Computed values

LT-magnesium nickel hydride
functional: r2SCAN meta-GGA
electronic part of the relative permittivity (ε_el): 6.69
vibrational part of the static dielectric constant: 9.78
refractive index: 2.59
refractive index anisotropy (Δn): 0.019
sub-bandgap reflectance: 0.196
electronic polarizability: 10.4 Å³ per formula unit

Ba2AgCuSe2F2 (space group P-4m2, No. 115)
functional: r2SCAN meta-GGA
remark: has imaginary modes
electronic part of the relative permittivity (ε_el): 5.23
refractive index: 2.29
refractive index anisotropy (Δn): 0.327
sub-bandgap reflectance: 0.153
electronic polarizability: 24.1 Å³ per formula unit
highest LO frequency of the IR-active modes: 344 cm^-1

Zn5Te4S (space group Imm2, No. 44)
functional: r²SCAN and r²SCAN+rVV10
electronic part of the relative permittivity (ε_el): 7.48
vibrational part of the static dielectric constant: 2.82
refractive index: 2.73
refractive index anisotropy (Δn): 0.016
sub-bandgap reflectance: 0.216
electronic polarizability: 42.7 Å³ per formula unit

rubidium magnesium chloride (RbMgCl3) (space group P63/mmc, No. 194)
functional: r²SCAN and r²SCAN+rVV10
electronic part of the relative permittivity (ε_el): 2.66
vibrational part of the static dielectric constant: 4.99
refractive index: 1.63
refractive index anisotropy (Δn): 0.007
sub-bandgap reflectance: 0.057
electronic polarizability: 10.7 Å³ per formula unit

MgZnO2 (space group I-42d, No. 122)
functional: HSE06 hybrid DFT
electronic part of the relative permittivity (ε_el): 3.20
refractive index: 1.79
refractive index anisotropy (Δn): 0.010
sub-bandgap reflectance: 0.080
electronic polarizability: 4.77 Å³ per formula unit

La3NbO4Se2F2 (space group Pnma, No. 62)
functional: HSE06 hybrid DFT
electronic part of the relative permittivity (ε_el): 5.06
refractive index: 2.25
refractive index anisotropy (Δn): 0.086
sub-bandgap reflectance: 0.148
electronic polarizability: 28.4 Å³ per formula unit

Bi2FeO(SeO3)2Cl3 (space group P21/m, No. 11)
functional: r²SCAN+U+rVV10 and HSE06
electronic part of the relative permittivity (ε_el): 4.66
vibrational part of the static dielectric constant: 17.9
refractive index: 2.16
refractive index anisotropy (Δn): 0.097
sub-bandgap reflectance: 0.135
electronic polarizability: 32.7 Å³ per formula unit

K2Zn3O4 (space group C2/c)
functional: r2SCAN meta-GGA
electronic part of the relative permittivity (ε_el): 3.51
vibrational part of the static dielectric constant: 6.19
refractive index: 1.87
refractive index anisotropy (Δn): 0.043
sub-bandgap reflectance: 0.092
electronic polarizability: 14.2 Å³ per formula unit

zinc blende beryllium polonide
functional: r2SCAN meta-GGA
electronic part of the relative permittivity (ε_el): 8.37
vibrational part of the static dielectric constant: 1.36
refractive index: 2.89
refractive index anisotropy (Δn): 0.000
sub-bandgap reflectance: 0.237
electronic polarizability: 8.58 Å³ per formula unit

Ag2ZnScF7 (space group Imm2, No. 44)
functional: HSE06 hybrid DFT
electronic part of the relative permittivity (ε_el): 2.43
refractive index: 1.56
refractive index anisotropy (Δn): 0.018
sub-bandgap reflectance: 0.048
electronic polarizability: 11.8 Å³ per formula unit

CsTi3O(PO4)(P2O7)2 (space group Cm, No. 8)
functional: r2SCAN meta-GGA
electronic part of the relative permittivity (ε_el): 3.20
vibrational part of the static dielectric constant: 8.46
refractive index: 1.79
refractive index anisotropy (Δn): 0.023
sub-bandgap reflectance: 0.080
electronic polarizability: 41.0 Å³ per formula unit

SrMn(AsO4)2 (space group C2/m, No. 12)
functional: r²SCAN+U and HSE06
electronic part of the relative permittivity (ε_el): 3.70
refractive index: 1.92
refractive index anisotropy (Δn): 0.124
sub-bandgap reflectance: 0.100
electronic polarizability: 17.8 Å³ per formula unit
highest LO frequency of the IR-active modes: 937 cm^-1

Sr2SnO4 (space group Pbam)
functional: HSE06 hybrid DFT
electronic part of the relative permittivity (ε_el): 3.53
refractive index: 1.88
refractive index anisotropy (Δn): 0.065
sub-bandgap reflectance: 0.093
electronic polarizability: 11.3 Å³ per formula unit

In3SbS6 (space group P21/m)
functional: HSE06 hybrid DFT
electronic part of the relative permittivity (ε_el): 7.96
refractive index: 2.82
refractive index anisotropy (Δn): 0.462
sub-bandgap reflectance: 0.227
electronic polarizability: 38.3 Å³ per formula unit

potassium sodium hexafluorosilicate (KNaSiF6) (space group Pnma, No. 62)
functional: r2SCAN meta-GGA
remark: has imaginary modes
electronic part of the relative permittivity (ε_el): 1.82
refractive index: 1.35
refractive index anisotropy (Δn): 0.004
sub-bandgap reflectance: 0.022
electronic polarizability: 6.20 Å³ per formula unit
highest LO frequency of the IR-active modes: 826 cm^-1

NbCoSn half-Heusler
functional: HSE06 hybrid DFT
electronic part of the relative permittivity (ε_el): 20.5
refractive index: 4.52
refractive index anisotropy (Δn): 0.000
sub-bandgap reflectance: 0.407
electronic polarizability: 10.8 Å³ per formula unit

H-type lanthanum disilicate
functional: r2SCAN meta-GGA
electronic part of the relative permittivity (ε_el): 3.39
vibrational part of the static dielectric constant: 10.8
refractive index: 1.84
refractive index anisotropy (Δn): 0.035
sub-bandgap reflectance: 0.088
electronic polarizability: 15.8 Å³ per formula unit
experimental value: La2Si2O7 (phase not stated): refractive index 1.762 (at 589 nm, greatest principal value)

cobalt(III) sulfate (Co2(SO4)3) (space group R-3c, No. 167)
functional: r²SCAN+U and HSE06
remark: has imaginary modes
electronic part of the relative permittivity (ε_el): 3.84
refractive index: 1.96
refractive index anisotropy (Δn): 0.108
sub-bandgap reflectance: 0.105
electronic polarizability: 25.3 Å³ per formula unit
highest LO frequency of the IR-active modes: 1293 cm^-1

Cu2TeS3 (space group Cc, No. 9)
functional: HSE06 hybrid DFT
electronic part of the relative permittivity (ε_el): 8.98
refractive index: 3.00
refractive index anisotropy (Δn): 0.281
sub-bandgap reflectance: 0.250
electronic polarizability: 21.0 Å³ per formula unit

potassium copper phosphate (KCuPO4) (space group Cmce, No. 64)
functional: r²SCAN and HSE06
electronic part of the relative permittivity (ε_el): 2.60
vibrational part of the static dielectric constant: 3.52
refractive index: 1.61
refractive index anisotropy (Δn): 0.066
sub-bandgap reflectance: 0.055
electronic polarizability: 8.46 Å³ per formula unit

C7H8MnO7 (space group P3221)
functional: r²SCAN+rVV10 and HSE06
electronic part of the relative permittivity (ε_el): 2.54
vibrational part of the static dielectric constant: 2.20
refractive index: 1.59
refractive index anisotropy (Δn): 0.036
sub-bandgap reflectance: 0.052
electronic polarizability: 20.4 Å³ per formula unit

CaMg3SiN4 (space group I41/a)
functional: HSE06 hybrid DFT
electronic part of the relative permittivity (ε_el): 4.43
refractive index: 2.10
refractive index anisotropy (Δn): 0.059
sub-bandgap reflectance: 0.127
electronic polarizability: 13.8 Å³ per formula unit

AgZrF5 (space group Immm)
functional: r2SCAN meta-GGA
remark: has imaginary modes
electronic part of the relative permittivity (ε_el): 2.28
vibrational part of the static dielectric constant: 7.73
refractive index: 1.51
refractive index anisotropy (Δn): 0.046
sub-bandgap reflectance: 0.041
electronic polarizability: 8.93 Å³ per formula unit

Ba3Hf2Se7 (space group I4/mmm)
functional: r²SCAN and r²SCAN+rVV10
electronic part of the relative permittivity (ε_el): 7.90
vibrational part of the static dielectric constant: 39.1
refractive index: 2.81
refractive index anisotropy (Δn): 0.158
sub-bandgap reflectance: 0.226
electronic polarizability: 59.1 Å³ per formula unit